DFT results

crystal & symmetry & system & theory & remark & result \\
\hline
Al$_2$Sr$_2$Si$_2$P$_3$N$_3$ & No. 1 & - & TPSS & doubtful: it includes the strain energy of another functional's geometry & energy of mixing from SrAlSiN3 and SrAlSiP3 in the P21 structure 77.27 meV/atom \\
Al$_3$InN$_3$As & No. 160 & ε$_{biax}$ = -0.75% in the (0001) plane & DFT (PBEsol) & - & lowest optical phonon at the zone centre (negative if imaginary) 67.35 cm⁻¹ \\